1. ZB GaAs, complex of a C-on-As substitution and an As vacancy, charge +1, spin 1/2, about Cs symmetry, nucleus: Ga with 1 C at 1.98 Å and 2 As at 2.46 Å, 4.74 Å from the atom with the most spin: r2SCAN on HSE06 geometries (remark: this charge is never the stable one; the isotropic part lacks core polarization; in a test radical the isotropic part was over 25% off the all-electron value) gallium-69 contact hyperfine constant 31.7 MHz, b(⁶⁹Ga) (axial hf term, A∥ = a + 2b) 3.36 MHz
2. Si (Fd-3m, no. 227), Tl substituting for Si at the interstitial-type Frank partial, Burgers vector 1/3⟨111⟩, line along ⟨110⟩, fault plane (111), core structure: 5/7 ring, with every atom fourfold, one defect per 15.4 Å of line: DFT-r2SCAN nearest-neighbor distance of Tl at the dislocation core, charge state +1 2.58 Å, net atomic charge of Tl at the dislocation core from Löwdin population analysis, charge state +1 0.07 e, distance r from the core center, most stable site, charge state +1 2.5 Å, excess Voronoi volume of its most stable site in the clean dislocation core, for charge state +1 5.0 %